First-principles data

r2SCAN predicts that the Y2IrO6 (010) surface (space group P2_1/c) (outermost layer O, subsurface O and Y) has a filled surface states above valence top of 0.27 eV and a tensile surface stress averaged over directions of -0.3 N/m.
r2SCAN gives the Sr2BiV3O11 (100) surface (space group P-1) (outermost layer O, subsurface O, from the bulk band edges) an electron affinity of 3.82 eV.
r2SCAN gives the (001) surface of SrCu4S3 (space group Cmcm) (ending in Cu over S, from the bulk band edges) an electron affinity of 4.93 eV.
HSE06 predicts that Mg on Ga's site in MgGa2Se2S2 (space group R-3m) has a transition level above valence band (+1/-1) of 0.75 eV and a transition level below conduction band (+1/-1) of 1.63 eV.
r²SCAN+rVV10 predicts that the Al2SeS2 (110) surface (space group I4_1md) (outermost layer Al, subsurface half a plane of S and Se) has an outer atoms move out from slab middle (Al) of -0.63 Å.
HSE06 gives vacancy-assisted diffusion of substitutional carbon on nitrogen sites in AlN (q = 0) a migration barrier (within the (0 0 1) plane) of 5.00 eV and a top of the highest hop in which the guest moves of 4.51 eV.
r²SCAN with HSE06 band edges gives Li on Sr's site in SrZr4(AsO4)6 (space group R-3) a unpaired electrons (charge +2) of 1, a unpaired electrons (charge +1) of 0.00, a unpaired electrons (charge 0) of 1 and a unpaired electrons (charge -1) of 0.00.
r²SCAN with HSE06 band edges predicts that an oxygen-site vacancy (v(O)) in apatite-type Ba5V3O12F (12i position, fractional coordinates 0.09, 0.35, 0.58) (remark: further charges may be stable) has a zero phonon line (electron capture at charge +2) of 2.84 eV, a relaxation energy (electron capture at charge +2) of 1.53 eV, an emission peak if radiative (electron capture at charge +2) of 1.32 eV and an emission width at 300 K (electron capture at charge +2) of 0.74 eV.